First-principles data

[r²SCAN+D3(BJ)] Ti2V2SSe7 (P3m1, trigonal): average volume per atom = 20.9 Å³ per atom
[DFT-r2SCAN] Bi2YS4Cl (C2/m), at 0.5 GPa: average volume per atom = 24.5 Å³ per atom
[revTPSS] ScNiAl2 (Cmcm): average volume per atom = 15.6 Å³ per atom
[rSCAN] CdSc2O4 (P-42m, tetragonal): average volume per atom = 16.5 Å³ per atom